AlN (aluminum nitride), $\mathrm{S_{N}}$-$\mathrm{Si_{Al}}$, charge 0, atom: Al with 3 N at 1.85 to 1.86 Å and 1 S at 2.24 Å, 2.2 Å from the defect / HSE06 ΔSCF on r²SCAN geometries (remark: such values missed their lab check, which had only other elements) / core-level Al 2p binding-energy shift (relative to the perfect crystal): 0.21 eV